First-principles data

* 4H-silicon carbide (P6₃mc, No. 186), Ti_Si-Be_Si associate, ground-state configuration in each charge state: DD-r2SCAN (remark: not checked against measurements) E(−1/−2) - E_VBM 1.27 eV, pressure coefficient of ε(-1/-2) − E_V -3 meV/GPa, pressure coefficient of the (-1/-2) transition level relative to the conduction band, as depth below the CBM 6 meV/GPa
* gas-phase ligand exchange between TaH₂(CH₃O)₃ and AlH₃ to form TaH₃(CH₃O)₂ and AlH₂(CH₃O): transition-state theory with Eckart tunneling on ωB97M-V//ωB97X-D3(BJ) (remark: not checked against measurements; in ωB97M-V at 300 °C it's limited by collisions, so only an upper bound; overstated, as the saddle lies below the reactants; the pair may be trapped as a complex) log10(k_∞/k_coll) at 100 °C 0.0, log10(k_∞/k_coll) at 200 °C 0.0, log10(k_∞/k_coll) at 300 °C 0.0, log10(k_∞/k_coll) at 400 °C 0.0
* zinc-blende GaP (F-43m), Mg on Ga's site next to Mg on Ga's site, charge -1, spin 1/2, about C2v symmetry, nucleus: Ga with 4 P at 2.33 to 2.37 Å, 4.47 Å from the atom with the most spin, mean of 4 alike: HSE06 (remark: probably depends on the cell's size; the isotropic part lacks core polarization) isotropic hyperfine parameter a(⁶⁹Ga) -19.6 MHz, Ga-69 dipolar hyperfine constant A_dip (A∥ = A_iso + 2A_dip) -0.56 MHz
* diffusion of subsurface H toward the Co/Si-terminated CoSi(100) surface, weakest-bound of 8 H adatoms per supercell (10.3 atoms/nm²), from its preferred site 2.15 to 4.3 Å below the surface to its preferred subsurface site in the top 2.15 Å, others still adsorbed: r2SCAN+rVV10 on rescaled rev-vdW-DF2 geometries (remark: not checked against measurements; the slab may have a lower magnetic state; metastable, as a structure with two adatoms bonded lies lower; a lower minimum on the inner side makes the barrier from there higher; not the effective barrier, as the route passes a lower minimum that would trap the atom) energy of the saddle point relative to the starting site, without zero-point energy 0.63 eV